Pd₂Ni₃ intermetallic [C2/m, No. 12], (100) face, film thickness 3.7 Å
functional: r²SCAN
WF: 4.73 eV

HfTe2, sheet
functional: revPBE
WF: 4.58 eV

TaSiC2 [P3m1], (11-20) surface, 9.6 Å film
functional: PBEsol
WF: 4.03 eV

Fe4Co [I4/mmm], (001) surface, 21.4 Å film
functional: PBE
WF: 3.88 eV